Computed values

- HF-induced Si–N bond scission at the SiF2-NH unit of the silicon nitride model ring SiF2NH(SiH2NH)3 in water, 3 further explicit waters, etchant at 1 mol/L, associative path: B3LYP-D4/C-PCM (remark: this method missed its lab check; ωB97M-V's Si-N barriers are far below those from measured etch rates) Gibbs energy rise at 25 °C (between the two points that set ωB97M-V's barrier) 43.5 kJ/mol
- the aqueous cleavage of the Zn-O bond of Zn(OH)(H2O)2-OZn(OH)(H2O)2 (a cluster model of an oxide of In, Ga, Zn or Sn, such as IGZO or ITO) by HF with H3O⁺, 3 further explicit waters, etchant at 1 mol/L, its parts already together, a path on which the metal first binds the new group: B3LYP-D4/C-PCM (remark: this method missed its lab check; the metal has fewer neighbors than in many solids, so may react far more easily than its film; the metal may hold too few waters; ωB97M-V's barriers on metals are below measured ones; forms with a further bridge, which can be much lower, were left out) Gibbs energy rise at 25 °C (between the two points that set ωB97M-V's barrier) 41.8 kJ/mol
- HF2⁻-induced Si–O bond scission in Si(CH3)(OH)2–OSi(OH)3 (low-k OSG cluster model) in aqueous solution, 3 further explicit waters, etchant at 1 mol/L, associative path: B3LYP-D4/C-PCM (remark: this method missed its lab check) Gibbs energy rise at 25 °C (between the two points that set ωB97M-V's barrier) 59.5 kJ/mol
- rupture of the Si-N bond of Si(NHSiH3)2(NH2)-NHSiH3 (cluster model of silicon nitride) in aqueous solution by the anion HO2⁻ with its O-O bond kept, 3 further explicit waters, etchant at 1 mol/L, associative path: B3LYP-D4/C-PCM (remark: this method missed its lab check; ωB97M-V's Si-N barriers are far below those from measured etch rates) Gibbs energy rise at 25 °C (between the two points that set ωB97M-V's barrier) 67.8 kJ/mol
- Si–N bond cleavage in the silicon nitride cluster model Si(NHSiH3)(NH2)2-NH2 by two HF molecules in aqueous solution, 3 further explicit waters, etchant at 1 mol/L, its parts already together, associative path: B3LYP-D4/C-PCM (remark: this method missed its lab check; ωB97M-V's Si-N barriers are far below those from measured etch rates) Gibbs energy rise at 25 °C (between the two points that set ωB97M-V's barrier) 48.4 kJ/mol
- aqueous oxidation of the Si-H bond of Si(OH)-H on an edge of a ten-atom cage cut from silicon and capped with H, as on a (100) face (a cluster model of silicon) by ClO⁻, 3 further explicit waters, etchant at 1 mol/L, multistep oxidation: B3LYP-D4/C-PCM (remark: this method missed its lab check; only the oxidant's O transfer was searched, and its Cl transfer may be much faster) Gibbs energy rise at 25 °C (between the two points that set ωB97M-V's barrier) 53.8 kJ/mol
- breaking of the silicon-silicon bond in Si(SiH3)F2-SiH3 (a molecular model of silicon) by the F⁻ ion in water, 6 further explicit waters, etchant at 1 mol/L, associative path: B3LYP-D4/C-PCM (remark: this method missed its lab check) Gibbs energy rise at 25 °C (between the two points that set ωB97M-V's barrier) 82.6 kJ/mol
- the aqueous cleavage of the Si-Cl bond of Si(SiH3)3-Cl (a cluster model of silicon after a halogen's etch) by F⁻, 3 further explicit waters, etchant at 1 mol/L, associative path: B3LYP-D4/C-PCM (remark: this method missed its lab check; rough, as its top isn't a saddle) Gibbs energy rise at 25 °C (between the two points that set ωB97M-V's barrier) 39.6 kJ/mol